DFT results

BaCo3NiO8 (R-3m), Ir substituting for Ni, 1 in 4
functional: HSE
calculated largest gap near E_F: 0.814 eV
total magnetic moment per cell: 5 μB
largest atomic spin magnetic moment: 0.839 μB

La1 P2 S7 Tl2 (#12), Tl-site Zn (3-fold site), 12.5% Zn doping
functional: SG4
calculated largest gap near E_F: 1.670 eV
calculated ε(lowest unoccupied) − ε(highest occupied): 0.000 eV

Al2 Ga3 N6 Sc1 (#115), neutral Ga on the Sc site, supercell size: 48 atoms
functional: DD-r2SCANH
calculated largest gap near E_F: 4.366 eV
calculated ε(lowest unoccupied) − ε(highest occupied): 4.366 eV

Li1 Rb1 Te1 (#129)
functional: HISS
calculated largest gap near E_F: 3.411 eV
calculated ε(lowest unoccupied) − ε(highest occupied): 3.411 eV

Cs1 I4 In2 Tl1 (#10), neutral In vacancy defect (site 1 of 2), supercell size: 32 atoms
functional: HSE
remark: doubtful: a hybrid seldom loses a moment, so this one has probably kept a false state from its start
calculated largest gap near E_F: 2.429 eV
calculated ε(lowest unoccupied) − ε(highest occupied): 0.000 eV
total magnetic moment per cell: 0.000 μB
largest atomic spin magnetic moment: 0.000 μB

ordered SiS1.5Se0.5 (#8), S-site O (site 1 of 3), 16.7% O doping
functional: HSE12s+SOC
calculated largest gap near E_F: 3.997 eV
calculated ε(lowest unoccupied) − ε(highest occupied): 3.997 eV

F3 Li1 Ni1 (#148), neutral Ni on the Li site, supercell size: 40 atoms
functional: HSE
calculated largest gap near E_F: 1.699 eV
calculated ε(lowest unoccupied) − ε(highest occupied): 0.527 eV
total magnetic moment per cell: 1 μB
largest atomic spin magnetic moment: 1.778 μB

Ba2Ag2SeTeF2 (P4mm), neutral Ag-on-Se antisite, 32-atom cell
functional: HSE
remark: doubtful
calculated largest gap near E_F: 1.559 eV
total magnetic moment per cell: 1 μB

Ca1 F4 V1 (#109)
functional: r2SCAN+rVV10
calculated largest gap near E_F: 1.726 eV
calculated ε(lowest unoccupied) − ε(highest occupied): 1.726 eV

Pb1 Sr3 Te4 (#123)
functional: HSE
calculated largest gap near E_F: 1.857 eV
calculated ε(lowest unoccupied) − ε(highest occupied): 1.857 eV

Ca2MnI6, S substituting for I in a sheet, 1 in 24
functional: HSEsol
calculated largest gap near E_F: 2.714 eV
calculated ε(lowest unoccupied) − ε(highest occupied): 1.335 eV
total magnetic moment per cell: 19 μB
largest atomic spin magnetic moment: 4.554 μB

SrTa2O6 (P4/mmm), Nb substituting for Ta, 1 in 8
functional: TASK
calculated largest gap near E_F: 2.984 eV
calculated ε(lowest unoccupied) − ε(highest occupied): 2.984 eV
experimental value: undoped SrTa2O6 (orthorhombic, Pnma): band gap = 4.4 eV

WMo3S3Te5 (Pm), neutral S-on-Te antisite (site 2 of 5), 24-atom cell
functional: LAK
calculated largest gap near E_F: 0.667 eV
calculated ε(lowest unoccupied) − ε(highest occupied): 0.667 eV

Ca2TeF2 (I4/mmm), Ag substituting for Ca, 1 in 10
functional: vdW-DF-cx
calculated largest gap near E_F: 1.175 eV
calculated ε(lowest unoccupied) − ε(highest occupied): 0.000 eV

Ba1 O4 Si1 Sr1 (#11)
functional: HSE
calculated largest gap near E_F: 6.209 eV
calculated ε(lowest unoccupied) − ε(highest occupied): 6.209 eV

InGa7P2As6 (Cm), Bi substituting for As (site 3 of 6), 1 in 12
functional: HSE
calculated largest gap near E_F: 0.864 eV
calculated ε(lowest unoccupied) − ε(highest occupied): 0.864 eV